{"formula": "AlYInN3", "sg": "No. 8", "xc": "DFT-PBE", "density [g/cm³]": 5.148, "mean distance to the nearest neighbour [Å]": 2.037, "lattice constant a [Å]": 12.59, "lattice constant b [Å]": 3.491, "lattice constant c [Å]": 8.142, "β of the conventional cell [°]": 100.5}
{"formula": "CrSi", "sg": "P63/mmc", "xc": "DFT-PBE", "density [g/cm³]": 3.821, "mean distance to the nearest neighbour [Å]": 2.330, "lattice constant a [Å]": 4.153, "lattice constant c [Å]": 4.660, "shortest distance from Cr to another atom [Å]": 2.330, "experiment": "CrSi (P213): density 5.43 g/cm³ (pycnometry)"}
{"formula": "VTiPb2O6", "sg": "No. 123", "xc": "DFT-r2SCAN", "density [g/cm³]": 8.468, "mean distance to the nearest neighbour [Å]": 2.110, "lattice constant a [Å]": 3.895, "lattice constant c [Å]": 7.874, "mean distance from the Pb site to its 12 nearest neighbours [Å]": 2.764}
{"formula": "MgLi6I8", "sg": "No. 225", "xc": "DFT-PBEsol", "density [g/cm³]": 4.361, "mean distance to the nearest neighbour [Å]": 2.932, "lattice constant a [Å]": 11.81, "mean distance from the I site to its first shell of neighbours [Å]": 2.946}
{"formula": "Sn2PbTe3", "sg": "P-3m1", "xc": "DFT-PBE", "density [g/cm³]": 6.831, "mean distance to the nearest neighbour [Å]": 3.212, "lattice constant a [Å]": 4.558, "lattice constant c [Å]": 11.18, "mean distance from the Pb site to its 6 nearest neighbours [Å]": 3.270}
{"formula": "ZnO", "sg": "No. 216", "xc": "DFT-PBE", "density [g/cm³]": 5.450, "mean distance to the nearest neighbour [Å]": 2.004, "lattice constant a [Å]": 4.629, "mean distance from the O site to its 4 nearest neighbours [Å]": 2.004, "experiment": "a = 4.47 Å (zinc-blende); ZnO (hexagonal, P63mc): density 5606 kg/m³ (293 K)"}
{"formula": "Sb2Al3P2As3", "sg": "R3m", "xc": "DFT-PBE", "density [g/cm³]": 3.802, "mean distance to the nearest neighbour [Å]": 2.490, "lattice constant a [Å]": 3.993, "lattice constant c [Å]": 58.01, "mean distance from the Sb site to its 4 nearest neighbours [Å]": 2.871}
{"formula": "hexagonal diamond Sn", "sg": "No. 194", "xc": "DFT-PBEsol", "remark": "doubtful", "density [g/cm³]": 5.660, "experiment": "Sn (β (white), I41/amd): density 7290 kg/m³ (293 K)"}